Crystal & Space group & Method & Result \\
\hline
SrNi2P2 & I4/mmm & r2SCAN & bulk modulus 81 GPa \\
AlAsO3 & P6322 & r2SCAN+rVV10 & density 4.04 g/cm³; energy above competing phases 0 meV/atom; cohesive energy 5.41 eV/atom \\
MgMn2Cl6 & Pnnm & r2SCAN+U & density 2.86 g/cm³; energy above competing phases 20 meV/atom \\
boron(III) chloride & P6_3/m & HSE06 & theoretical least direct gap 6.35 eV \\
chromic arsenate & Pnma & r2SCAN & density 4.72 g/cm³; cohesive energy 4.73 eV/atom \\
Li2LuBO4 & I-42m & r2SCAN & formation energy -2.81 eV/atom \\
LiMnS2 & C2/m & r2SCAN & magnetic moment 0.00 μB/atom \\
GeTa2Te4 & Cmce & r2SCAN & theoretical band gap 0.06 eV \\